Calculated properties

surface-hydroxylated m-HfO2(-111) (2.3 OH_t and 2.3 OH_br per nm²), Cl atom (in AlClHO; bonded to Al) of the adsorbed product of the step O-AlMeCl* + H2O → O-AlCl(OH)* + CH4 (earlier: AlMe2Cl monomer binds at O-H and loses Me as CH4), coverage 0.76 per nm² by r2SCAN ΔSCF on r2SCAN+rVV10 geometries (remark: its lab check passed, but had no case like this; the product may have lower forms) => binding energy E_b of the chlorine 2p3/2 level with respect to the vacuum level of the surface without adsorbates (calibrated to one measured line) 204.46 eV